AlCsF6K2 (space group P2_1/c, No. 14) by DFT (r2SCAN) → formation energy relative to the convex hull 50 meV per atom, cohesive energy 4.52 eV atom⁻¹, density ρ 3.38 g cm⁻³
As2Ba2Pt (space group C2/m, No. 12) by r2SCAN+rVV10 → CIELAB lightness L* 67, colour parameter a* 0.00, b* coordinate in CIELAB colour space 0.00, C* value in CIELAB color space 0.00
Co3Hf2Mn (space group R-3m, No. 166) by DFT (r2SCAN) → shear modulus 78.4 GPa, Young modulus 202 GPa, Poisson ratio (ν) 0.29, density ρ 11.6 g cm⁻³, bulk modulus B 162 GPa, universal elastic anisotropy (AU) 0.49
GePSc2 (space group Cmcm, No. 63) by DFT (r2SCAN) → principal EFG component Vzz at the Ge site -11.2 ×10²¹ V/m², germanium electric field gradient (EFG) asymmetry parameter 0.37, abs(CQ) for Ge 53.0 MHz, max. NQR freq. (Ge) 8.73 MHz, principal EFG component Vzz at the P site -2.19 ×10²¹ V/m², phosphorus electric field gradient (EFG) asymmetry parameter 0.09
Bi2MgP2Pt7 (space group I4/mmm, No. 139) by DFT (r2SCAN) → bulk modulus 145 GPa
NiSi (space group C2/m, No. 12) by DFT (r2SCAN) → stiffness matrix element C11 367 GPa, stiffness matrix element C12 137 GPa, stiffness matrix element C13 127 GPa, stiffness matrix element C22 160 GPa, stiffness matrix element C23 137 GPa, stiffness matrix element C33 329 GPa
CrI6U (space group C2/m, No. 12) by r2SCAN+U+rVV10 → nearest-neighbour bond length d(Cr–I) 2.77 Å, nearest-neighbour bond length d(U–I) 3.00 Å
As3Cd4Cs (space group R-3m, No. 166) by r2SCAN+rVV10 → reflectance at 450 nm 41 %, reflectance at 550 nm 32 %, reflectance at 633 nm 33 %, reflectance at 650 nm 34 %